Calculated properties

Task: estimate the PET-OMAD-S (machine-learned potential) result for Sc5InN6 (C2/m).
Answer: formation energy -1.70 eV per atom

Task: estimate the LAK result for orthorhombic InGa₂Sb₃ (indium gallium antimonide) (Imm2) (remark: doubtful: it includes the strain energy of another functional's geometry).
Answer: formation energy -0.29 eV per atom